Simulation summary

We ran r2SCAN+D3(BJ) on a neutral Ti-on-vanadium antisite (Ti(V)) (site 3 of 3) in V3TiO6 [R3m] (30-atom cell) and found that its average DOS within approximately ±0.4 eV of the Fermi level is 0.335 states/eV per atom, its spin polarization near the Fermi level is 41.48 %, its total spin magnetic moment of the cell is 5.156 μB and its largest local spin magnetic moment μ_spin is 0.931 μB.
When chalcopyrite GaInAs2 is calculated with rev-vdW-DF2, the calculated HOMO-LUMO energy gap ΔEHL is 0.000 eV.
When a neutral Ru vacancy defect (VRu) in FeRu2Ta [Fm-3m] (32-atom cell) is calculated with DFT (r2SCAN), the average outward displacement of the defect's nearest neighbors is -0.061 Å and the maximum atomic displacement in the host lattice is 0.070 Å.
We ran r2SCAN+D3(BJ) on O-site As (AsO) (site 3 of 3) in ScLi3B2O6 [P2_1/c] (1 in 24) and found that its total spin magnetic moment of the cell is 1 μB and its largest local spin magnetic moment μ_spin is 0.247 μB.
We ran hybrid DFT (HSE06) on a (11-20)-oriented Al3GaPSb3 surface [R3m] (4.2 Å film) and found that its calculated smallest direct gap is 2.332 eV.
When a (110)-oriented film of Al5NiRh2Ru2 (about 8 Å thick, with Ir for the outermost Ru) is calculated with hybrid DFT (HSE06), the average DOS within approximately ±0.2 eV of the Fermi level is 0.252 states/eV per atom.
When Ni substituting for Co (site 4 of 4) in RhCo3 [R-3m] (16.7% Ni) is calculated with MGGAC, the average DOS within approximately ±0.4 eV of the Fermi level is 0.782 states/eV per atom, the spin polarization near the Fermi level is -55.37 %, the total spin magnetic moment of the cell is 11.52 μB and the largest local spin magnetic moment μ_spin is 2.037 μB.
We ran hybrid DFT (HSE06) on a neutral Hf vacancy defect (VHf) (site 2 of 2) in NbHf4C5 [C2/m] (30-atom cell) and found that its average DOS within approximately ±0.4 eV of the Fermi level is 0.178 states/eV per atom.
We ran vdW-DF-C09 on the (010) surface of Na2CrF4 [P21/c] (14.0 Å film) and found that its largest local spin magnetic moment μ_spin is 3.679 μB.
We ran HSE06+BSE on LuHOSe [P2_1/m] and found that its BSE refractive index at 589 nm is 2.471.
We ran r2SCAN+SOC on a (100)-oriented PtTiSi2 surface [Pmn2_1] (6.0 Å film) (remark: doubtful: it includes the strain energy of another functional's geometry) and found that its surface energy per unit area is 1.18 J m-2.
We ran SevenNet-l3i5 (machine-learned potential) on Ni5Ge [C2/m] and found that its cell volume per atom is 11.2 A^3/atom.
When Ni2Cu3Ti [R3m] is calculated with DFT (LDA), the enthalpy of formation is -0.10 eV/atom.
We ran MACE-MPA-0 (machine-learned potential) on a neutral Ta vacancy (next to 8 Mo and 6 Ta) in Ta3Mo5 [I4mm] (32-atom cell, Mo-rich) and found that its ΔEf is 3.47 eV.
We ran DFT (PBEsol) on a (101)-oriented Ni2Ba3O6 surface [I4/mmm] (7.6 Å film) (remark: doubtful) and found that its surface energy per unit area is 0.72 J m-2.
When a (010)-oriented Y2Fe2CSn2 surface [C2/m] (4.1 Å film) is calculated with DFT (PBEsol), the work function is 4.13 eV.
When a neutral O vacancy defect (VO) (5-fold site) in MgLiKO2 [C2/m] (30-atom cell, from the pure elements) is calculated with SevenNet-l3i5 (machine-learned potential), the ΔEf is 6.12 eV.
When Cs2OsCl5Br [I4mm] is calculated with r2SCAN+D3(BJ)-ATM (remark: doubtful: the cell's symmetry or starting geometry may have kept it from a lower structure), the average DOS within approximately ±0.4 eV of the Fermi level is 0.360 states/eV per atom and the spin polarization near the Fermi level is -99.47 %.
When La-site Ti (TiLa) in FeLa2LiO6 [R-3] (1 in 8) is calculated with hybrid DFT (HSE06) (remark: not the ground state), the length of lattice vector a is 5.455 Å, the c is 13.12 Å, the average distance from the impurity site to the 9 nearest atoms is 2.332 Å and the relative change in mean atomic volume is 0.783 %.
When a (100)-oriented AgPdCaSi2 surface [I-4m2] (8.4 Å film) is calculated with DFT (PBEsol) (remark: doubtful), the average DOS within approximately ±0.2 eV of the Fermi level is 0.504 states/eV per atom.
When V4SrO10 [P-1] is calculated with r2SCANh, the calculated HOMO-LUMO energy gap ΔEHL is 1.958 eV and the largest local spin magnetic moment μ_spin is 0.741 μB.
When Bi8PbInAl2Sr4 [Pmm2] is calculated with DFT (r2SCAN), the average DOS within approximately ±0.4 eV of the Fermi level is 0.420 states/eV per atom.
We ran SCAN+rVV10 on O-site N (NO) (next to 1 Mg and 2 Ni) in Ni3Mg2O8 [C2/m] (1 in 16) (remark: doubtful: it includes the strain energy of another functional's geometry) and found that its substitutional energy is 3.45 eV.
When a (010)-oriented BiK3O4 surface [P-1] (12.3 Å film) is calculated with hybrid DFT (HSE06), the ionization energy is 6.02 eV.
We ran TASK on a (001)-oriented gadolinium(III) telluride surface [Pnma] (11.6 Å film) and found that its magnetization M is 2.80 Bohr magnetons per atom.
When Ti-site Sn (SnTi) (next to 6 N) in MoTiCN [P-3m1] (1 in 8) is calculated with PET-MAD-S 1.6 (machine-learned potential), the substitutional energy is 6.22 eV.
When a (11-20)-oriented HfBaAs2 surface [R-3m] (6.0 Å film) is calculated with r2SCAN+SOC, the work function is 3.36 eV.
When the (10-11) surface of In8GaSn6 [R-3] (13.6 Å film) is calculated with HISS, the calculated energy band gap is 0.00 eV.
When Zn-site Al (AlZn) in Zn2SrP2 [I4/mmm] (1 in 10) is calculated with MACE-MPA-0+D3(BJ) (machine-learned potential), the substitutional energy is -0.15 eV.
We ran hybrid DFT (HSE06) on a neutral O vacancy defect (VO) (next to 1 Au and 2 Mn) in AuMnO3 [P2_1/m] (30-atom cell) (remark: not the ground state) and found that its calculated largest eigenvalue gap in the neighborhood of the Fermi level is 1.414 eV, its calculated HOMO-LUMO energy gap ΔEHL is 1.414 eV, its total spin magnetic moment of the cell is 24 μB and its largest local spin magnetic moment μ_spin is 3.522 μB.
We ran DFT (r2SCAN) on VCaRbI2Cl4 [C2] and found that its enthalpy of formation is -1.92 eV/atom.
We ran SCAN+rVV10 on stannite copper cadmium germanium sulfide and found that its onset energy of strong light absorption (abs. coeff. 10/μm) is 1.827 eV, its R at 589 nm is 28.37 %, its index of refraction at 589 nm is 3.016, its k at 589 nm is 0.845, its index of refraction at 193 nm is 2.189 and its k at 193 nm is 1.467.